DFT results

Task: estimate the HSE result for monoclinic C23H14N2 (P21).
Answer: computed lowest direct bandgap 2.62 eV and computed band gap with SOC 2.50 eV

Q: What does GW (G0W0 from r²SCAN) give for monoclinic tristrontium tungstate (C2/m)?
A: The computed lowest direct bandgap is 5.18 eV, the QP weight at the VBM is 0.75, the quasi-particle pole strength at the conduction band bottom is 0.81, the computed band gap with SOC is 4.94 eV and the computed smallest same-k valence-to-conduction gap with SOC is 5.15 eV.

Q: What does HSE give for Ca2OsH6 (Fm-3m)?
A: The computed lowest direct bandgap is 4.00 eV, the computed band gap with SOC is 3.80 eV and the computed smallest same-k valence-to-conduction gap with SOC is 3.80 eV.

Q: What does HSE give for orthorhombic Sr4SbNTe (Cmcm)?
A: The computed lowest direct bandgap is 1.36 eV, the computed band gap with SOC is 1.10 eV and the computed smallest same-k valence-to-conduction gap with SOC is 1.33 eV.